First-principles data

a Si vacancy near the interface of pseudomorphic Si0.75Ge0.25 on Si(001), 0.7 Å into the Si0.75Ge0.25 from interface 1, at a site bonded to 1 Ge + 3 Si by HSE06 hybrid DFT (remark: one site in one model; shallow levels aren't counted) => equilibrium trap charge state with the Fermi level at E_v of Si₀.₇₅Ge₀.₂₅ 0.00 e, charge state with the lowest formation energy for E_F at the CBM of Si₀.₇₅Ge₀.₂₅ -2 e
near-interfacial silicon vacancy in a SiO₂/Si₀.₇₅Ge₀.₂₅ heterostructure ((110) orientation, Si₀.₇₅Ge₀.₂₅ strained in plane to match silicon), 4.5 Å into Si₀.₇₅Ge₀.₂₅ from interface 2, local environment 1 Ge + 3 Si by HSE06 hybrid DFT (remark: one site in one model; shallow levels aren't counted; a nearby site is lower; a lower state of another sort isn't counted; a broken-symmetry spin state) => equilibrium trap charge state with the Fermi level at E_v of Si₀.₇₅Ge₀.₂₅ 0.00 e, charge state with the lowest formation energy for E_F at the CBM of Si₀.₇₅Ge₀.₂₅ -2 e